substitutional In at a top-layer Si site of the Si/Ti-terminated Ti₅Si₃(0001) surface, In shifts off the site during geometry optimization by RPBE on rescaled rev-vdW-DF2 geometries (remark: the same calculation in rev-vdW-DF2 missed its lab check on pure metals) -> reaction energy of In-for-Si substitution by InH₃ gas, with 3/2 H₂(g) and solid Si as by-products -0.56 eV